| formula | symmetry | case | functional | result |
|---|---|---|---|---|
| ZnBePN3 | #9 | - | r²SCAN+rVV10 | G-modulus 143 GPa; Young's modulus of elasticity 352 GPa |
| Sr2BiTaO6 | P21/c | (10-1) surface | r2SCAN | E_vac − E_VBM 4.2 eV |
| BaPtSi | P213 | - | r2SCAN | calculated VBM–CBM gap 0.0 eV |
| Na2SnGeP2 | #31 | - | r²SCAN+rVV10 | theoretical density 3.57 g cm⁻³; energy above the convex hull of competing phases 19 meV/atom; cohesive energy per atom 3.18 eV per atom |